Calculated properties

(0001) ordered EuIn₁.₅Al₀.₅ surface (P3m1) by DFT (r2SCAN) (remark: on the Eu side of (0001), next to Al, Eu and In) => kinetic barrier to dissociation of surface-bound N₂ with the r2SCAN meta-GGA 1.44 eV, r2SCAN E_act for surface dissociation of N₂ (gas-phase initial state) 0.72 eV, r²SCAN co-adsorption energy of adjacent N₂ fragments 0.53 eV, r²SCAN transition state energy for dissociative chemisorption of N₂ 0.718 eV
Pu₂Ga intermetallic (P6₃/mmc) by DFT (r2SCAN) => mean atomic volume 24 Å^3/atom
cadmium beryllium telluride CdBe₄Te₅ (I-4m2), K substitutional on Cd (K_Cd) by the study of a defect (r2SCAN+rVV10, against HSE06's band edges, with one trapped carrier's self-interaction removed) => mid-gap defect formation energy in the most favourable chemical-potential limit 1.41 eV
LaAu2Al2 (P4/nmm), (100) surface by DFT (r2SCAN) => electron work function 4.0 eV
Mn₂FeSn₃ intermetallic (Cmmm) by r2SCAN+rVV10 => specific surface energy of the easiest face in its most favourable termination 0.67 J/m², work function Φ for the most stable facet and termination 4.70 eV
TmRhZn intermetallic (Pnma) by DFT (r2SCAN) => E_form -0.8 eV/atom
lithium zirconium antimonide LiZrSb (P4/nmm) by r2SCAN+rVV10 => E_form -0.7 eV/atom
lanthanum nitride La₅N₄ (I4/m) by DFT (r2SCAN) => E_form -1.4 eV/atom
Ca₃₅WN₁₂Te₁₈ (P1) by r2SCANh => E_form -1.5 eV/atom
ordered Nb₂In₀.₅Al₀.₅C (P-6m2) by DFT (r2SCAN) => E_form -0.6 eV/atom
samarium titanium oxide Sm₂Ti₂O₇ (Fd-3m) by r2SCAN+rVV10 => E_form -3.7 eV/atom
gadolinium manganese germanide GdMn₂Ge₂ (I4/mmm), (001) surface by DFT (r2SCAN) (remark: on the Gd side of (001), next to Gd) => r²SCAN co-adsorption energy of adjacent NH₃ fragments -1.74 eV